CCSD(T)//ωB97X-D3(BJ) run on reaction HfF4(g) + e⁻ → HfF3⁺(g) + F⁻(g) + e⁻ (remark: not checked against measurements) finished: Eth (thermochemical, 0 K) = 11.64 eV